{"compound": "2H polytype of WSe2 (P63/mmc) with antimony replacing 6.25% of the selenium (2.0×10²¹ dopant atoms per cm³)", "system": "bulk layered crystal, periodic array of neutral dopants, at the undoped r2SCAN+rVV10 lattice, no spin-orbit coupling", "method": "LAK on r2SCAN+rVV10 geometries", "remark": "not checked against measurements", "Sb character of the CBM [%]": 3.0, "E_c(minority spin) − E_c(majority spin) [eV]": 0.050}